DFT results

a-Al2O3 with an areal fluorine density of 7.2×10¹⁴ cm⁻², reaction Al* + 3 F* + NH3(g) → Al vacancy + AlF3(NH3)(g) at a top Al atom (originally bonded to 2 O and 2 F), 1.11 nm^2 surface supercell; rev-vdW-DF2//r2SCAN+rVV10 (remark: not checked against measurements; one patch of a glass that a learned potential made; the surface is metastable, as it has a lower form); overall reaction energy per atom removed 1.06 eV